## CsZnI3 (Cmc21), gap: G0W0
G₀W₀@r2SCAN results
calculated minimum direct G0W0 band gap without excitonic effects: 5.11 eV

## CaMg$_{2}$N$_{2}$ (P$\bar{3}$m1, no. 164), gap: G0W0
G₀W₀@r2SCAN results
calculated minimum direct G0W0 band gap without excitonic effects: 3.77 eV

## NdBrF$_{2}$ (R$\bar{3}$m, no. 166)
G₀W₀@r2SCAN results
remark: 4f levels left out
calculated minimum direct G0W0 band gap without excitonic effects: 8.12 eV

## RbPrTe$_{4}$ (P4/nbm, no. 125)
G₀W₀@r2SCAN results
remark: 4f levels left out
calculated minimum direct G0W0 band gap without excitonic effects: 2.00 eV

## Zr2(PO4)2(SO4) (Pc)
G₀W₀@r2SCAN results
calculated minimum direct G0W0 band gap without excitonic effects: 7.71 eV

## Pm$_{2}$O$_{3}$ (Ia$\bar{3}$, no. 206)
G₀W₀@r2SCAN results
remark: 4f levels left out
calculated minimum direct G0W0 band gap without excitonic effects: 5.68 eV

## Cs$_{2}$NaScI$_{6}$ (Fm$\bar{3}$m, no. 225)
G₀W₀@r2SCAN results
calculated minimum direct G0W0 band gap without excitonic effects: 4.59 eV

## NdTa3O9 (P21/m)
G₀W₀@r2SCAN results
remark: 4f levels left out
calculated minimum direct G0W0 band gap without excitonic effects: 5.31 eV